DFT results

compound  space group  system  functional  remark  result
Ru2CuAl3  Cmmm  (010) surface, 12.5 Å film  vdW-DF-cx  -  electronic density of states near the Fermi level (within about 0.2 eV) 0.359 states/eV per atom
CdSn3Te4  P4/mmm  (110) surface, 6.2 Å film  DFT-PBEsol  -  surface formation energy 0.2 J m⁻²
Rb2WBr6  Fm-3m  (111) surface, 11.9 Å film  r2SCAN+SOC  -  electronic density of states near the Fermi level (within about 0.2 eV) 1.030 states/eV per atom
Ti5Ge  Cmmm  (100) surface, 7.8 Å film  DFT-PBEsol  -  electronic density of states near the Fermi level (within about 0.2 eV) 1.357 states/eV per atom
V3Mo  -  thin film exposing the (100) face, about 9 Å thick ({100} on the underlying cubic axes), with Cr for the outermost V  DFT-r2SCAN  doubtful  WF 3.6 eV
α-FeSO4  Cmcm  neutral Fe vacancy, 36-atom cell  DFT-HSE06  doubtful: the result may owe much to the strain of another method's geometry  calculated widest band gap in the vicinity of the Fermi level 0.863 eV; calculated E_gap (HOMO-LUMO) 0.192 eV
AgAu3Al4O8  Imm2  -  DFT-r2SCAN  -  volume per atom 11 Å³ per atom
zinc blende BP  F-43m  point defect Fe(B), 1 in 27  DFT-HSE06  doubtful: it includes the strain energy of another functional's geometry  substitution energy E_sub 3.7 eV
BaAg10Zn2  P-1  point defect V(Zn)^{0}, 26-atom cell  optB86b-vdW  -  electronic density of states near the Fermi level (within about 0.4 eV) 0.331 states/eV per atom
BaAgSb  P-6m2  point defect Sn(Sb) (site 2 of 2), 1 in 12  DFT (LDA)  doubtful: it includes the strain energy of another functional's geometry  substitution energy E_sub 0.8 eV
Mn2Bi3  -  thin film exposing the (0001) face, about 9 Å thick, with Re for the outermost Mn  DFT-r2SCAN  doubtful: the result may owe much to the strain of another method's geometry  total magnetic moment per atom 0.6 μB/atom
La2Pd3CuAl4  P-4m2  point defect Ni(Pd) (4-fold site), 1 in 12  PET-OMat-S (machine-learned potential)  -  substitution energy E_sub 0.8 eV
PdCu2Sn2  P-6m2  point defect Pt(Pd), 1 in 6  DFT-r2SCAN  -  a-axis length 4.441 angstrom; c-axis lattice parameter 5.285 angstrom; mean distance between the dopant and its 11 nearest neighbours 2.782 angstrom; per-atom volume change ΔV/V0 0.294 %
B3P2Sb  P3m1  point defect Si(P) (site 4 of 4), 1 in 16  DFT-HSE06  doubtful  substitution energy E_sub 1.0 eV
Hf6Al2N  Fm-3m  -  DFT-HSE06  -  calculated Eg 0.0 eV
CaYPt2  Fm-3m  (110) surface, 12.1 Å film  TM  -  WF 3.1 eV